Calculated properties

formula, system, theory, remark, relative energy of the transition state (zero: separated neutral dangling bond and NH3 gas molecule) [eV]
"As dangling bond (backed by one Al, one Ga and one In) near the interface of Al2O3 on As-terminated In0.5Ga0.5As(001)", "1.1 Å into the In0.5Ga0.5As from interface 1, the upper As-terminated (001) face of In0.5Ga0.5As against Al2O3, total charge 0, reaction: among the atoms of As• + NH3, a step that breaks As-As and N-H and forms As-H and As-N", r2SCAN, one path at one site in one model; a more direct path may be much lower; not checked against measurements, 0.64